Sr on Hf's site next to W on Hf's site in monoclinic HfO2 (P21/c) (charge -2, spin 1, about C1 symmetry) was studied in r2SCAN on HSE06 geometries, where its total spin-up minus spin-down population of the Hf atoms equals 0.10 electrons, its total spin-up minus spin-down population of the O atoms equals 0.46 electrons, its total spin-up minus spin-down population of the Sr atoms equals 0.00 electrons and its total spin-up minus spin-down population of the W atoms equals 1.44 electrons.